Q: What does GGA-PBEsol give for GaGeN2 (space group P63/mmc)?
A: The N(E) within ~0.2 eV of E_F is 0.347 states/eV per atom.

Task: estimate the GGA-PBEsol result for MoW (space group Cmmm).
Answer: N(E) within ~0.2 eV of E_F 0.540 states/eV per atom and mean Fermi velocity ⟨v_F⟩ 7.582 10⁵ m/s

Task: estimate the revPBE result for SnMgLi2Y2 (space group P-6m2).
Answer: N(E) within ~0.2 eV of E_F 0.948 states/eV per atom

Q: What does PW91 give for TiZrH2 (space group Pmmm)?
A: The N(E) within ~0.2 eV of E_F is 0.615 states/eV per atom and the mean Fermi velocity ⟨v_F⟩ is 2.783 10⁵ m/s.

Q: What does PBE+D3 give for Al2Ba3Si2 (space group Immm) ((010) biaxial strain, ε = +3%)?
A: The N(E) within ~0.2 eV of E_F is 0.399 states/eV per atom, the energy relative to the unstrained structure is 12.78 meV/atom and the mean in-plane stress σ_∥ (positive = tensile) is 2.185 GPa.

Q: What does GGA-PBE give for AlSbP2Br2 (space group P2/m)?
A: The N(E) within ~0.2 eV of E_F is 0.249 states/eV per atom.

Task: estimate the GGA-PBE result for CuCeSrO4 (space group I4mm) (P = 15 GPa) (remark: doubtful).
Answer: N(E) within ~0.2 eV of E_F 0.487 states/eV per atom

Q: What does GGA-PBE give for shandite Sn2Ni3S2 ((11-20) biaxial strain, ε = +3%)?
A: The N(E) within ~0.2 eV of E_F is 0.542 states/eV per atom.